First-principles data

formula & case & functional & remark & difference of the In 3d binding energy from that of gaseous InCl3 (the solid's counted from the valence band maximum of In0.5Ga0.5As, and the gas's from the vacuum level) [eV] \\
\hline
coherently strained In$_{0.5}$Ga$_{0.5}$As on InP(001) & mean line of the regular In atoms inside the InP in a stack & PBEsol ΔSCF on HSE06 geometries & one small model of the interface; the alloy is an ordered stand-in; includes this model's interface dipole & -8.89 \\